The etch step (*Si)3Si(OH) + HF(g) → (*Si)2SiF(OH) + *SiH (HF breaking the Si-Si back bond) on Si(111):H (1 H per top Si) (cell area 1.15 nm²) was studied in HSE06-D3(BJ)//r2SCAN+rVV10 with a CCSD(T) cluster correction (remark: not checked against measurements), where its adsorption energy before reaction (negative if bound) equals -0.39 eV and its reaction energy (from the separated reactants to the product) equals -0.46 eV.

Within HSE06-D3(BJ)//r2SCAN+rVV10 with a CCSD(T) cluster correction, the etch step (*O)SiF3 + HF(g) → *OH + SiF4(g) (HF breaking the last Si-O back bond; once the site has reacted with 1 HF) on amorphous SiO2 slab carrying 4.1 F atoms per nm² of surface (Si site with initial Si-F bond lengths of 1.56, 1.57 and 1.57 Å and Si-O of 1.61 Å, cleavage of the 1.61 Å bond, 1.45 nm² surface cell) (remark: not checked against measurements; one patch of a glass that a learned potential made; one site of one small amorphous model; the surface is metastable, as it has a lower form) is found to have an adsorption energy before reaction (negative if bound) of -0.20 eV, a reaction energy (from the separated reactants to the separated products) of -0.24 eV, a reaction energy (from the separated reactants to the adsorbed products, before desorption) of -0.42 eV and a desorption energy of the gaseous product of 0.18 eV.